hexagonal La2O3 (space group P-3m1), Ge on La's site next to Y on La's site, charge 0, spin 1/2, about Cs symmetry, nucleus: La with 7 O at 2.38 to 2.72 Å, 3.91 Å from the atom with the most spin, mean of 2 alike by DFT-HSE06 (remark: this charge is never the stable one; the isotropic part lacks core polarization) -> isotropic hyperfine constant a_iso of ¹³⁹La 8.01 MHz, lanthanum-139 axial hyperfine parameter b (with A∥ = a + 2b) 1.12 MHz